tetragonal ditantalum silicide (space group I4/mcm), free-standing (101) nanofilm (thickness 1.76 nm), 27 atomic layers, Ta termination top and bottom, bulk-truncated d_12(Ta–Si) = 0.34 Å, 300 K, I ∥ [1-1-1], site-projected within atomic spheres / r2SCAN / share of the ballistic conductance (layer 19 from the top, Ta): 5.0 % / share of the ballistic conductance (layer 20 from the top, Si): 0.2 % / share of the ballistic conductance (layer 21 from the top, Ta): 4.6 % / share of the ballistic conductance (layer 22 from the top, Ta): 5.2 % / share of the ballistic conductance (layer 23 from the top, Si): 0.3 % / share of the ballistic conductance (layer 24 from the top, Ta): 5.0 %
hexagonal tantalum nitride (space group P-6m2), free-standing (0001) nanofilm (thickness 3.03 nm), conduction along [11-20] at 300 K, decomposed by atomic-sphere projection, 21 layers of atoms, each face ending in tantalum / r2SCAN (remark: magnetic here, unlike the bulk, perhaps spuriously; functionals differ widely on its moments; another spin state competes) / share of the ballistic conductance (layer 1 from the top, Ta): 37.9 % / share of the ballistic conductance (layer 2 from the top, N): 1.2 % / share of the ballistic conductance (layer 3 from the top, Ta): 3.9 % / share of the ballistic conductance (layer 4 from the top, N): 0.2 % / share of the ballistic conductance (layer 5 from the top, Ta): 2.2 % / share of the ballistic conductance (layer 6 from the top, N): 0.2 %
cubic AlSc (space group Pm-3m), free-standing (100) nanofilm (thickness 1.18 nm), conduction along [010] at 300 K, decomposed by atomic-sphere projection, 7 layers of atoms, each face ending in aluminum / r2SCAN / share of the ballistic conductance (layer 1 from the top, Al): 4.8 % / share of the ballistic conductance (layer 2 from the top, Sc): 27.9 % / share of the ballistic conductance (layer 3 from the top, Al): 3.5 % / share of the ballistic conductance (layer 4 from the top, Sc): 27.6 %
cubic ScAl2 (space group Fd-3m), free-standing (100) nanofilm (thickness 1.83 nm), 19 atomic layers, Al-terminated on both faces, 300 K, current along the less conductive in-plane <110> axis, projected onto atomic spheres / r2SCAN / share of the ballistic conductance (layer 7 from the top, Al): 1.6 % / share of the ballistic conductance (layer 8 from the top, Sc): 9.3 % / share of the ballistic conductance (layer 9 from the top, Al): 1.5 % / share of the ballistic conductance (layer 10 from the top, Sc): 8.4 % / share of the ballistic conductance (layer 11 from the top, Al): 1.5 % / share of the ballistic conductance (layer 12 from the top, Sc): 8.1 %